[DD-PBE0 on HSE06 geometries] monoclinic HfO2, niobium–strontium defect pair (Nb_{Hf}–Sr_{Hf}), charge -2, spin 1/2, about C1 symmetry, nucleus: Hf with 7 O at 2.04 to 2.25 Å, 3.55 Å from the atom with the most spin: Voronoi spin population of the atom = 0.001 electrons
[PBEsol] anatase TiO2 co-doped with 1 Pb on Ti and 2 F on O sites per 16 formula units, lowest arrangement found, stress-free, space group P-4m2, the ideal anatase cell's axes a ≤ b, single domain at 0 K and fixed strain (remark: the same calculation in r2SCAN+rVV10 missed its lab check): ε_r along b between E = −1 and +1 MV/cm = 53.4, induced dipole moment per unit volume along b in a 1 MV/cm field = 4.64 μC/cm², b-axis energy storage density (ESD) at 1 MV/cm = 2.31 J/cm³
[r2SCAN+rVV10] hydroxylated (101) face of α-cristobalite SiO2 with 4.9 OH nm⁻² present as single silanols, band of the Si-O stretch of O bonded to Hf and Si (mixed with the Hf-O stretch of O bonded to Hf and Si; one mode per cell) at the reacting site before the step O-Hf(C5H5)2Cl* + H2O → O-Hf(C5H5)2(OH)* + HCl (earlier: HfCp2Cl2 binds at O-H and loses Cl as HCl), 1.6 nm² cell (remark: such values missed their lab check in r2SCAN+rVV10): ν̃_harm = 1045 cm^-1, harmonic frequency with H replaced by D = 1043 cm^-1
[optB88-vdW//rev-vdW-DF2] reaction HF* → F* + H* on Si-terminated MnP-type RhSi(011) (axes b < a < c) precovered with 10.1 F per nm², 1.58 nm² cell (remark: the same calculation in rev-vdW-DF2 missed its lab check on clean surfaces' barriers; the surface itself rearranges; the layer rearranges into a lower form than its reference; the layer has a lower arrangement that the search missed; counts from the reactant's rearranged layer; the top may be too high, as its layer is in a higher form than the reactant's; may include a further rebuilding of the surface): E_a from the adsorbed reactant = 0.49 eV